Crystal, Space group, Functional, Remark, Heat of formation [eV atom⁻¹]
TiTaO4, #36, optPBE-vdW, doubtful: it includes the strain energy of another functional's geometry, -2.93